DFT results

PBE predicts that a neutral Mg-site vacancy (10-fold site) in Mg$_{3}$N$_{4}$Sr$_{3}$ (P2/m) (30-atom host supercell) has a mean radial shift ⟨Δr⟩ of the defect's first neighbours (negative if inward) of 0.295 Å and a maximum host-atom displacement Δr$_{max}$ of 0.296 Å.

r²SCAN predicts that a neutral Pb antisite on the Te site in CdPbSeTe (R3m) (28-atom host supercell) has a mean radial shift ⟨Δr⟩ of the defect's first neighbours (negative if inward) of 0.025 Å and a maximum host-atom displacement Δr$_{max}$ of 0.125 Å.

PBE gives a neutral Nb antisite on the Li site (site 1 of 2) in ordered LiTa$_{0.5}$Nb$_{0.5}$O$_{3}$ (R3) (40-atom host supercell) a mean radial shift ⟨Δr⟩ of the defect's first neighbours (negative if inward) of -0.010 Å and a maximum host-atom displacement Δr$_{max}$ of 0.233 Å.

PBEsol gives a neutral Ga vacancy (site 3 of 7) in InGa7As8 (P1) (32-atom cell) a mean radial shift ⟨Δr⟩ of the defect's first neighbours (negative if inward) of -0.279 Å and a maximum host-atom displacement Δr$_{max}$ of 0.403 Å.

PBEsol gives a neutral Al-site vacancy (next to 3 P and 1 Sb) in ordered AlP$_{0.5}$Sb$_{0.5}$ (R3m) (28-atom host supercell) a mean radial shift ⟨Δr⟩ of the defect's first neighbours (negative if inward) of -0.135 Å and a maximum host-atom displacement Δr$_{max}$ of 0.598 Å.

PBE gives a neutral Zn-site vacancy in ordered Zn$_{0.25}$Cd$_{0.75}$O (P$\bar{4}$3m) (32-atom host supercell) a mean radial shift ⟨Δr⟩ of the defect's first neighbours (negative if inward) of 0.492 Å and a maximum host-atom displacement Δr$_{max}$ of 0.492 Å.

r²SCAN gives a neutral Si-site vacancy in ordered Sn$_{0.5}$Si$_{0.5}$O$_{2}$ (C222$_{1}$) (24-atom host supercell) a mean radial shift ⟨Δr⟩ of the defect's first neighbours (negative if inward) of -0.293 Å and a maximum host-atom displacement Δr$_{max}$ of 0.953 Å.

r²SCAN gives a neutral In-site vacancy (site 2 of 2) in AlInN$_{3}$Sc (P$\bar{3}$m1) (48-atom host supercell) a mean radial shift ⟨Δr⟩ of the defect's first neighbours (negative if inward) of 0.103 Å and a maximum host-atom displacement Δr$_{max}$ of 0.140 Å.